Simulation summary

transition-state theory on HSE06-D3(BJ)//r2SCAN+rVV10 predicts that the etch step Br2(g) → Br (on 1 O) + Br (on 1 Zr) (Br2 breaking its Br-Br bond) on bare monoclinic ZrO2(-111) (1.33 nm² cell) (remark: not checked against measurements; a lower path may exist) has a log10 of the elementary-step rate constant in s⁻¹ from the adsorbed state at T = 25 °C of 7.8, a log10 of the elementary-step rate constant in s⁻¹ from the adsorbed state at T = 250 °C of 9.7 and a log10 of the elementary-step rate constant in s⁻¹ from the adsorbed state at T = 600 °C of 10.7.

r2SCAN with HSE06 band edges gives an interstitial chromium atom in ordered ZnSe₀.₂₅S₀.₇₅ in P-43m (alloy with ordered site occupancies, growth conditions best suited to forming the defect, μ_Cr − μ_Cr(elemental) = -0.06 eV) (remark: a lower state may be missing; an unsure finite-size correction; not checked against measurements) a ΔEf(q = +3) with the Fermi energy at the VBM of -0.70 eV.

r2SCAN predicts that a vacant Si site near the interface between a pseudomorphic Si₀.₅Ge₀.₅ layer and its Si(001) substrate (3.4 Å from interface 1 on the Si side) (remark: one site in one model; the defect moves or rebonds away from this site; the same calculation in HSE06 missed its lab check) has a (0/-1) charge transition level above the VBM of Si₀.₅Ge₀.₅ of 0.02 eV and a (-1/-2) charge transition level above the VBM of Si₀.₅Ge₀.₅ of 0.16 eV.

PBEsol on rescaled r2SCAN geometries predicts that the Ta_Cu–F_Cu defect pair in Cu in Fm-3m (supercell of 108 sites, relaxed pair distance 4.44 Å, unrelaxed 4.37 Å, 1 shared host neighbour) (remark: the same calculation in r2SCAN missed its lab check on indium's pairs in Cu and Ag; the interaction reaches far, so further shells and periodic images may matter) has a binding energy Eb (positive values indicate an attractive interaction) of 0.072 eV.

r2SCAN+rVV10 predicts that an S-vacancy–2H complex near the interface of an amorphous Al₂O₃ overlayer on monolayer MoS₂ (interface 1, 1.5 Å deep in the monolayer MoS₂) (remark: one site in one model; a broken-symmetry spin state; not checked against measurements) has a binding energy (positive if bound) relative to 2 separate atoms of interstitial H 1.0 Å into the amorphous Al2O3 (Fermi level at the CBM of monolayer MoS2) of 0.80 eV.

LAK with a full core hole on r2SCAN geometries gives an O atom (neighbours Zn at 1.89 Å (which has 3 O), Zn at 2.07 Å (4 O), In at 2.29 Å (6 O), In at 2.32 Å (5 O); 2.3 Å from the defect) at an O vacancy (charge 0; the missing O was bonded to 5 Zn; nearest metals Zn at 1.7 Å, Zn at 1.8 Å, Zn at 2.0 Å, Zn at 2.1 Å and Zn at 2.5 Å) in amorphous In-Zn oxide (In:Zn = 1:2) (remark: such values missed their lab check; a learned potential made the glass; it may ionize in a larger cell) an O K-edge onset energy relative to that of the same atom in the defect-free cell of -0.17 eV and an O K-edge NEXAFS centroid shift referenced to the same atom without the defect of 0.00 eV.

RPBE on r2SCAN geometries gives Zn_Pd substitutional defect in amorphous Pd₈₀Si₂₀ (averaged over sites) (remark: not checked against measurements; a learned potential made the glass) a substitutional defect formation energy (bulk Zn and bulk Pd reservoirs) of -0.14 eV.

ωB97M-V/SMD//B3LYP-D4 gives the HCl + GeF₃(NH₂) reaction yielding NH₃ + GeF₃Cl in water (in pure water, 1 M undissociated molecules, continuum solvation only) (remark: checked against only a few measurements) a reaction free energy at 25 °C of -12.4 kJ/mol and an electronic energy change of the reaction of -17.3 kJ/mol.

HSE06 predicts that a Zn atom (bonded to 3 O at 1.84 to 2.02 Å; 2.2 Å from the defect's centre; 7.0 Å into the amorphous In3GaZn2O8 from the other interface) at an O vacancy (charge +2; 6.8 Å into the amorphous In3GaZn2O8 from the interface) in a stack of amorphous Al₂O₃ on an amorphous In₃GaZn₂O₈ substrate (remark: one small model of the interface; includes a wider rearrangement of the stack; an unsure alignment) has a ground-state intrinsic atomic orbital charge q_IAO of Zn of 1.49 e.

r2SCAN ΔSCF gives amorphous In-Zn oxide (In:Zn = 2:1) (defect-free, quenched sample 4) (remark: such values missed their lab check; a learned potential made the glass) a change in the average core-level separation Eb(O 1s) − Eb(In 3d) compared with the In₂O₃ crystal of -0.18 eV and a change in the average core-level separation Eb(O 1s) − Eb(Zn 2p) compared with the ZnO crystal of -0.56 eV.

HSE06-D3//r2SCAN+rVV10 gives Ta(NtBu)(NEt2)3 adsorbed on Ge(100)-(2×1), with one OH and one H on each dimer, and every OH on the same side of the row (coverage 0.39 per nm², reacted: TaC16H40N4 (with H from the surface, on O)) (remark: not checked against measurements; other products may be lower) a reactive adsorption energy relative to the gas-phase molecule (negative = exothermic) of -1.88 eV.

r2SCAN + T-matrix and Boltzmann transport predicts that a substitutional cadmium impurity at the silicon site in 4H-SiC (4H structure, defect on Si_h with net charge +1 and 3 unpaired electrons, carrier scattering not included, mean over crystal directions) (remark: this method missed its lab check on dopants that give free carriers; the defect's scattering is probably a little low; leaves out scattering by the defect's spin or reorientation) has a κL at 300 K with 1 × 10¹⁷ defects/cm³ of 423 W m-1 K-1, a phonon heat conductivity for 1 × 10¹⁸ defects per cubic centimetre at 300 K of 395 W m-1 K-1, a lattice thermal conductivity κl (300 K, 1e19 defects/cm³) of 311 W m-1 K-1 and a lattice thermal conductivity (LTC) with 1 × 10^20 defects/cm^3 at T = 300 K of 156 W m-1 K-1.

DD-PBE0 on HSE06 geometries predicts that Ca on Al's site next to Si on Al's site in alpha-Al2O3 in R-3c (charge +2, spin 1, about C1 symmetry) has a N↑ − N↓ summed over all Al atoms of -0.04 electrons, a N↑ − N↓ summed over all Ca atoms of 0.03 electrons, a N↑ − N↓ summed over all O atoms of 2.01 electrons and a N↑ − N↓ summed over all Si atoms of 0.00 electrons.

r2SCAN predicts that MgZnO₂:Sb (space group Pmc2₁) with Sb substituting 6.25% of Mg, [Sb_Mg] = 1.3×10²¹ cm⁻³ (ordered alloy, neutral dopant supercell, cell not relaxed after doping (undoped r2SCAN lattice), m site, no spin-orbit) (remark: not checked against measurements; another form is close in energy, and other methods may prefer it) has a doping-induced shift of the lowest level of the split conduction band edge of -2.144 eV, a spectral weight of the lowest level of the split conduction band edge of 16 %, a ΔE of the second-lowest split CBM level (doped minus undoped) of 0.293 eV and a spectral weight of the second-lowest CBM-derived level of 79 %.

transition-state theory on RPBE with PBEsol's prefactor gives an adsorbed Mg monomer at a type-B step (triangular microfacet) on Ti(0001) (remark: the same calculation in r2SCAN+rVV10 missed its lab check on barriers; only a scale, as the barrier is under 3 kT) an edge-diffusion jump rate per path along the base of the step at 250 °C of 3.1e+11 s⁻¹ and an edge-diffusion jump rate per path along the base of the step at 400 °C of 5.1e+11 s⁻¹.

rev-vdW-DF2//r2SCAN+rVV10 predicts that the reaction Sn* + 4 F* + 2 CH3CN(g) → Sn vacancy + SnF4(CH3CN)2(g) at a top Sn atom (originally bonded to 6 F) on SnF4(001) (1.65 nm² cell) (remark: not checked against measurements) has an overall reaction energy per atom removed of 2.11 eV.

r2SCAN gives a (310) slab of C in Fd-3m (C atom 0.28 Å beneath the outermost atom, 18.0 Å slab relaxed in a 1×1 cell, termination sharing one atomic layer between the two cleaved sides) a vertical shift from the bulk lattice site (positive towards the vacuum) of -0.07 Å, a displacement parallel to the surface from the ideal bulk site of 0.58 Å, a Bader charge of -0.04 e and a minimum C-C distance of 1.411 Å.

r2SCAN gives Gd on Sn's site in Zn2SnO4 in P4122 an unpaired electron count excluding 4f shells at charge +1 of 0.0, an unpaired electron count excluding 4f shells at charge 0 of 1 and an unpaired electron count excluding 4f shells at charge -1 of 0.0.

r2SCAN predicts that tin diffusion by exchange with a vacancy in Nb₄N₃ in I4/mmm (on the Nb sublattice, in a pair with one Nb vacancy) (remark: not checked against measurements; activation energies built on it missed their lab check) has a migration barrier within the (001) plane of 3.59 eV, an Em (3D), upper bound of 4.25 eV and an E_saddle,max (solute hops) − E_min (solute–vacancy pair) of 1.65 eV.

binary-encounter-Bethe (BEB) theory on G0W0 levels//ωB97X-D3(BJ) gives gaseous GaH3(PH3) (name: trihydrido(phosphine)gallium) (remark: not checked against measurements) an electron ionization (EI) cross-section peak energy of 65 eV.

r2SCAN gives Cu replacing Ru at the coincidence interface of RuAl(110) with O-terminated α-quartz SiO₂(0001) (substituting on the most open Ru site, one solute atom per 1.26 nm², matched at 10:6 surface cells, rotated by 0°, SiO₂ strained by 1.1% and -1%) (remark: not checked against measurements; an idealized interface, with no sites tried inside the SiO2; the partner has distorted; may not be fully relaxed; the host has moments that may be an artifact; the interface was relaxed in a higher electronic state) an E_seg vs. substitutional solute in bulk RuAl (E_seg < 0: segregation favored) of -0.96 eV.

r2SCAN+rVV10 predicts that an adsorbed S monomer on clean W₂N(001) in the tetragonal β-Mo₂N-type phase (remark: this method missed its lab check on barriers; the slab's magnetism may be an artefact; the surface is metastable, as it has a lower form) has an Ed (hopping, easiest direction) of 1.271 eV and a second-lowest directional hopping barrier for surface diffusion of 1.663 eV.

optB88-vdW//rev-vdW-DF2 gives the reaction Ni(tmeda)Cl2(g) + CH3CH(CH3)OH(g) → Ni(s) + tmeda(g) + CH3C(CH3)O(g) + 2 HCl(g) (tmeda: tetramethylethylenediamine) (remark: this method missed its lab check, putting depositions too far uphill) a ΔE_elec of reaction of 1.53 eV, a Gibbs reaction energy at 200 °C, all gases at 1 bar each of -0.41 eV, a Gibbs reaction energy at 300 °C, all gases at 1 bar each of -0.74 eV and a Gibbs reaction energy at 400 °C, all gases at 1 bar each of -1.07 eV.

HSE06 on r2SCAN+rVV10 geometries predicts that a perovskite SrZrO₃ supercell of 8 formula units with 2 Zr replaced by Er and 1 O removed (unstressed, most stable arrangement identified, Pm space group) (remark: not checked against measurements; 4f levels left out) has a theoretical electronic band gap of 4.28 eV.